First-principles data

Task: estimate the r2SCAN+U result for BiCoO₃ (R3̄, #148).
Answer: elastic shear modulus 26 GPa and modulus of elasticity 62 GPa

Experiment gives BiO2 (monoclinic, C2/c) an optical gap of 2.0 eV (powder, UV-Vis diffuse reflectance).
Q: What does DFT-HSE06 give for BiO₂ (Pna2₁, #33)?
A: The calculated minimum direct band gap is 2.28 eV.